Within optB88-vdW on rev-vdW-DF2 geometries, an ordered monolayer of the phosphonic acid C7H9O3P (R-PO(OH)2 → RPO3H* + ½ H2, R = benzyl) on pristine (111) facet of Au (3.43 molecules per square nanometre, with 1 in the computational cell) (remark: this kind of calculation missed its lab check; such changes were mostly too negative; noisy by about 0.05 eV; without the herringbone reconstruction) is found to have a change in work function on coating of -0.77 eV.

an interstitial Ni solute atom in amorphous Si:H with c_H = 10 at.% (q = 0, cell-to-cell mean) was studied in r2SCAN+rVV10 on r2SCAN geometries (remark: not checked against measurements; a learned potential made the glass; a saddle is unconfirmed), where its barrier to migrate 10 Å from its lowest site equals 1.22 eV.